Task: estimate the HSE06 result for PbPo(BO3)2 [R-3].
Answer: computed band gap 3.79 eV